{"formula": "ZrMo6S8", "sg": "P-1", "xc": "r2SCAN", "modulus of rigidity [GPa]": 44, "Young's modulus E [GPa]": 109}
{"formula": "AlW", "sg": "P4/nmm", "xc": "a learned potential, on a structure that the potential relaxed and DFT didn't", "volume after relaxation with a machine-learning interatomic potential instead of DFT [Å3/atom]": 15.26, "MLIP formation energy (MLIP-relaxed structure, no DFT relaxation) [eV atom⁻¹]": -0.094, "energy relative to competing phases from a machine-learning potential, on a geometry optimized with the potential but not with DFT [meV per atom]": 27}
{"formula": "PbMnO3", "sg": "R3m", "xc": "r²SCAN+U", "ρ_calc [g/cc]": 8.29, "decomposition energy (negative if stable) [meV per atom]": 179, "DOS at the Fermi level [per eV per atom]": 0.33}
{"formula": "LaN2Sr2", "sg": "R-3m", "xc": "vdW-DF-cx", "magnetization M [Bohr magnetons per atom]": 0.00}
{"formula": "ReS4TcTl2", "sg": "R-3", "case": "temperature: 300", "xc": "self-consistent phonons (a learned potential corrected by r²SCAN+rVV10, on DFT's structure as the potential relaxed it when warm)", "minimum static SCPH frequency in the supercell at 300 K with a machine-learned potential corrected to r2SCAN [cm⁻¹]": 13, "static frequency of the softest cell-doubling mode at 300 K (SCPH, r2SCAN-corrected potential) [cm⁻¹]": 13, "static frequency of the lowest-lying zone-centre optic mode at 300 K by SCPH with an interatomic potential corrected to the r2SCAN level [cm⁻¹]": 14, "anharmonicity measure σ at 300 K from SCPH with an r2SCAN+rVV10-corrected potential": 0.18, "mean atomic volume at 300 K by SCPH with an r²SCAN-corrected machine-learned force field [Å3/atom]": 23.01, "vibrational free energy at 300 K from SCPH with an r2SCAN-corrected potential [meV per atom]": -22.6}
{"formula": "RbPbAu3Si2Te6", "sg": "P312", "xc": "r²SCAN+rVV10", "magnetization M [Bohr magnetons per atom]": 0.00}
{"formula": "Ag3Au4Pd5 (113)", "sg": "Pmm2", "xc": "r2SCAN", "γ_surf [J/m2]": 1.19}
{"formula": "ordered Ba1.5Sr0.5ScTaO6", "sg": "Pn-3m", "xc": "r2SCAN", "magnetization M [Bohr magnetons per atom]": 0.00}
{"formula": "Au3Bi2PbPt2Sc5Sn2", "sg": "Imm2", "case": "temperature: 300, bands: hse06, carriers: holes, doping: 19", "xc": "AMSET without the carriers' screening of phonons (r²SCAN's bands fitted to HSE06's, with spin-orbit coupling)", "p-type Seebeck coefficient S (10¹⁹ cm⁻³, 300 K, AMSET) [uV/K]": 277, "p-type PF_max (AMSET, 300 K) [μW/(cm K²)]": 63.1, "maximum p-type power factor along the best axis at 300 K from AMSET [μW/(cm K²)]": 67.7, "best-to-worst-axis S²σ ratio at 300 K from AMSET, at the hole concentration that maximises the best-axis S²σ": 1.1, "figure of merit zT at 300 K and optimal hole doping, using an assumed value of κl": 1.01}
{"formula": "C39Si41", "sg": "P-4", "xc": "r2SCAN", "magnetization M [Bohr magnetons per atom]": 0.00}
{"formula": "pyrochlore lutetium stannate", "xc": "a calculation of effective masses (r²SCAN on HSE06's structure, without spin-orbit coupling)", "electron density-of-states effective mass [m_0]": 0.33, "hole DOS mass [m_0]": 4.60, "⟨mh*⟩ [m_0]": 1.89, "smallest vertical gap to the next band up among states near the conduction band edge [eV]": 1.93, "effective electron mass mn* in the direction of lowest mass [m_0]": 0.34, "electron effective mass in the heaviest direction [m_0]": 0.34}
{"formula": "LaPdRhSn2 (011)", "sg": "P2_1/m", "xc": "r2SCAN", "γ_surf [J/m2]": 1.14}